Calculated properties

hexagonal SrGaSi (#187), (11-20) surface, 22.9 Å film by PBEsol => density of states within about 0.2 eV of the Fermi level 0.360 states/eV per atom
orthorhombic Zr2Ru3PdSi3 (#38), (010) surface, 16.3 Å film by HSE06 => density of states within about 0.2 eV of the Fermi level 0.376 states/eV per atom
hexagonal Ca6NiAs2 (#189), (10-10) surface, 6.8 Å film by r2SCAN+rVV10 => density of states within about 0.2 eV of the Fermi level 0.631 states/eV per atom
tetragonal NiAu2Zn (#99), (110) surface, 4.0 Å film by r2SCAN+rVV10 (remark: doubtful) => density of states within about 0.2 eV of the Fermi level 0.541 states/eV per atom
MnGaSn, (001) film, about 12 Å thick, with In for the outermost Sn by LDA => density of states within about 0.2 eV of the Fermi level 0.860 states/eV per atom, spin polarisation near the Fermi level -20.19 %, largest spin moment on one atom 2.141 μB
Ni5As2 (Ibam), (010) surface, 11.2 Å film by HSE12s => density of states within about 0.2 eV of the Fermi level 0.342 states/eV per atom
hexagonal YbHg3 (#194) by PBEsol (remark: doubtful: two programs disagree under PBEsol) => density of states within about 0.2 eV of the Fermi level 0.409 states/eV per atom
trigonal VSn2Se6 (#162), nanosheet, 1 layer by PBEsol (remark: doubtful: the cells may differ in a second way, such as a distortion that only some of them made, so their differences needn't come from the stated change) => density of states within about 0.2 eV of the Fermi level 0.480 states/eV per atom
hexagonal YAuSi (#189) by PBEsol => density of states within about 0.2 eV of the Fermi level 0.202 states/eV per atom, shear modulus (Hill average) 58.63 GPa, Young's modulus (Hill average) 150.4 GPa, elastic constant C11 180.2 GPa, elastic constant C12 76.28 GPa, elastic constant C13 84.89 GPa
orthorhombic La2NiSn4 (#38) by PBEsol => density of states within about 0.2 eV of the Fermi level 0.510 states/eV per atom
ScZrRuIr (F-43m), (110) surface, 9.1 Å film by r2SCAN+SOC (remark: doubtful) => density of states within about 0.2 eV of the Fermi level 0.658 states/eV per atom
cubic MgAuSb (#216), (110) surface, 13.7 Å film by v2-sregTM => density of states within about 0.2 eV of the Fermi level 0.197 states/eV per atom